Computed values

According to GGA-PBE, a neutral Li interstitial in ZrTi3O8 in P1 (24-atom cell) has a largest host-atom relaxation distance of 0.238 Å.

According to GGA-PBEsol, a neutral missing zirconium atom in zirconium titanate in No. 88 (24-atom supercell) has a mean outward displacement of first-shell atoms from the defect site of 0.230 Å and a largest host-atom relaxation distance of 0.402 Å.